Computed values

[DFT-PBEsol] amorphous SiO2 surface model (OH coverage = 4.1 nm⁻²), band of the Si-O stretch of O bonded to Mo and Si (mixed with the symmetric Mo-O stretch of O bonded to Mo and Si; the higher in wavenumber of 2 such; one mode per cell) at the reacting site before the step O-H* + (O)2MoCl3* → (O)3MoCl2* + HCl (earlier: MoCl5 binds at O-H and loses Cl as HCl, then the grafted group loses Cl as HCl to another O-H), supercell cross-section 1.5 nm² (remark: not checked against measurements; one small patch, and a learned potential made the glass): infrared intensity (per cell, field normal to the surface) = 150 km/mol